Calculated properties

## amorphous mixed oxide of indium, gallium and zinc in the atomic proportions 2:1:3, Zn atom (bonded to 5 O; to 6 O without the defect; 2.53 Å from the defect) at an O vacancy (charge +2; the missing O was bonded to 1 In, 1 Ga and 2 Zn; nearest metals Zn at 1.8 Å, In at 2.1 Å, Zn at 2.5 Å, Ga at 2.7 Å and Zn at 3.1 Å)
r2SCAN meta-GGA results
remark: not checked against measurements; a learned potential made the glass; includes a lasting rearrangement of the glass; without the cell's charged background, about 0.2 eV higher per unit of positive charge; with the core hole its sign may differ
initial-state Zn 1s core-level binding energy shift relative to the Zn average in the defect-free film: 0.12 eV
initial-state zinc 1s core-electron binding energy minus that of the same atom without the defect: 0.60 eV

## atomic C adlayer on Si-terminated Mo$_5$Si$_3$(110), supercell area of 1.01 nm²
rev-vdW-DF2 results
remark: not checked against measurements; lies above a mixture of thinner and denser layers in rev-vdW-DF2
average formation energy per adsorbate at a coverage of 4.0 nm⁻², relative to gas-phase CH$_4$ and H$_2$: 2.32 eV

## gas-phase ion-pair formation e⁻ + SiEt2 → SiEt⁺ + C2H5⁻ + e⁻
B2GP-PLYP-D3(BJ)//ωB97X-D3(BJ) results
remark: not checked against measurements
thermodynamic energy threshold E$_{thr}$ at 0 K: 10.00 eV

## 4H-SiC in P63mc, vacancy of Si next to a vacancy of Si, on the hexagonal site of Si and the quasi-cubic site of Si, net spin 6 μB at charge -2 and 5 μB at charge -3, in a metastable form at charge -2 and -3
HSE06 hybrid DFT results
remark: the same atoms are lower as another defect; the pair isn't bound at some charges; such values missed their lab check
Franck–Condon relaxation energy in charge state -2 after a vertical transition from charge state -3: 0.32 eV
Huang–Rhys factor for lattice relaxation after the charge-state change -3 → -2, evaluated in charge state -2: 4.6
ħΩ (charge -2, -2/-3 configuration coordinate): 60 meV
Franck–Condon relaxation energy in charge state -3 after a vertical transition from charge state -2: 0.32 eV
Huang–Rhys factor for lattice relaxation after the charge-state change -2 → -3, evaluated in charge state -3: 4.3
ħΩ (charge -3, -2/-3 configuration coordinate): 64 meV